Calculated properties

## RhNaBr6 (No. 148)
SevenNet-l3i5 (machine-learned potential) results
lowest optical phonon frequency at Γ (imaginary shown as negative): 29.50 cm^-1

## FeCo4Zn2Sn (P4/mmm)
MACE-MPA-0 (machine-learned potential) results
stiffness matrix element C44: 108.9 GPa
Poisson's ratio (Hill): 0.345
polycrystalline longitudinal elastic wave velocity vl: 5.344 km s⁻¹
transverse elastic wave velocity in the polycrystal: 2.598 km s⁻¹
Debye temperature from elastic constants: 372.8 K

## cubic titanium trialuminide, -2% strain applied along the [110] axis
DFT (LDA) results
density of states N(E) averaged over approximately EF ± 0.2 eV: 0.574 states/eV per atom
Fermi-surface average of vF: 5.223 10⁵ m/s
strain energy Es: 4.365 meV per atom
tension-positive uniaxial stress: -4.532 GPa

## TiP (Fm-3m)
MACE-MPA-0 (machine-learned potential) results
shear modulus (VRH average): 89.43 GPa
Young's modulus (Voigt–Reuss–Hill average): 212.5 GPa
stiffness matrix element C11: 308.1 GPa
stiffness matrix element C12: 16.22 GPa
stiffness matrix element C44: 63.71 GPa
Poisson's ratio (Hill): 0.188